According to PBEsol, Ag [Fm-3m] (in shear on (110) along [001], other stresses relaxed) has a true (Cauchy) shear stress when sheared by 1.4% of 0.72 GPa, a true (Cauchy) shear stress when sheared by 3.5% of 1.80 GPa, a true (Cauchy) shear stress when sheared by 7% of 3.57 GPa, a true (Cauchy) shear stress when sheared by 10.5% of 5.14 GPa and a true (Cauchy) shear stress when sheared by 14% of 6.45 GPa.